Simulation summary

1. a-HfO2/a-In3GaZn2O8 stack, Zn atom (bonded to 4 O at 1.90 to 2.12 Å; 4.0 Å from the defect's centre; 2.1 Å into the amorphous In3GaZn2O8 from the interface) at an O vacancy with added 2 H (charge +4; 0.7 Å into the amorphous HfO2 from the interface) in a stack: HSE06 (remark: one small model of the interface; includes a wider rearrangement of the stack; the passivant doesn't stay bonded at the defect) IAO-derived net atomic charge q(Zn) in the ground state 1.52 e